DFT results

compound; system; theory; remark; final-state energy relative to the isolated neutral site and gas-phase H2 [eV]
oxygen vacancy near the a-Al2O3/a-InGa3Zn2O8 interface; 0.3 Å into the amorphous InGa3Zn2O8 from interface 1, total charge 0, reaction: the O vacancy + H2 → 2 H on its cations; RPBE; "one path at one site in one model; the products have a lower arrangement; not checked against measurements"; 1.62
regular In-O bond near the a-Al2O3/a-In3GaZn2O8 interface; 3.3 Å into the amorphous In3GaZn2O8 from interface 2, total charge 0, reaction: In-O + H2 → In-H + H-O; r2SCAN+rVV10; "one path at one site in one model; the bonds that change differ from those named; an end point may not be fully relaxed; the path dips below its end; not checked against measurements"; 0.43
regular Al-O bond near the interface of amorphous Al2O3 on β-Ga2O3(-201); 1.7 Å into the amorphous Al2O3 from interface 1, total charge 0, reaction: among the atoms of Al-O + H2, a step that breaks Al-O and forms Al-H; HSE06; "one path at one site in one model; an end point may not be fully relaxed; not checked against measurements"; 2.16
oxygen vacancy near the a-La2O3/a-SiO2 interface; 1.8 Å into the amorphous La2O3 from interface 1, total charge 0, reaction: the O vacancy + H2 → 2 H on its cations; RPBE; "one path at one site in one model; the products have a lower arrangement; a lower spin state wasn't relaxed; not checked against measurements"; -1.68
oxygen vacancy near the a-Al2O3/a-InGaZn4O7 interface; 2.2 Å into the amorphous InGaZn4O7 from interface 1, total charge 0, reaction: the O vacancy + H2 → 2 H on its cations; RPBE; "one path at one site in one model; not checked against measurements"; 0.67
regular Ga-O bond near the a-HfO2/a-InGaZn4O7 interface; 2.1 Å into the amorphous InGaZn4O7 from interface 1, total charge 0, reaction: Ga-O + H2 → Ga-H + H-O; r2SCAN; "one path at one site in one model; the products have a lower arrangement; not checked against measurements"; 1.03
non-defective Si–O linkage near the a-SiO2/a-InGaZnO4 heterointerface (model 2); 0.8 Å into the amorphous SiO2 from interface 2, total charge 0, reaction: Si-O + H2 → Si-H + H-O; HSE06; "one path at one site in one model; an end point may not be fully relaxed; not checked against measurements"; 1.64
oxygen vacancy near the a-HfO2/a-InGa3Zn2O8 interface; 0.7 Å into the amorphous InGa3Zn2O8 from interface 2, total charge 0, reaction: the O vacancy + H2 → 2 H on its cations; HISS; "one path at one site in one model; may include a change elsewhere in the stack; not checked against measurements"; -0.88
regular Hf-O bond near the interface of HfO2 on Si(001); 1.7 Å into the amorphous HfO2 from interface 1, the upper (001) face of Si against HfO2, total charge 0, reaction: among the atoms of Hf-O + H2, a step that breaks Si-O and H-H and forms Si-H, O-Hf and O-H; HISS; "one path at one site in one model; an end point may not be fully relaxed; not checked against measurements"; 1.59
oxygen vacancy near the a-HfO2/a-In2O3 interface; 5.4 Å into the amorphous HfO2 from interface 1, total charge 0, reaction: the O vacancy + H2 → 2 H on its cations; RPBE; "one path at one site in one model; may include a change elsewhere in the stack; not checked against measurements"; -0.45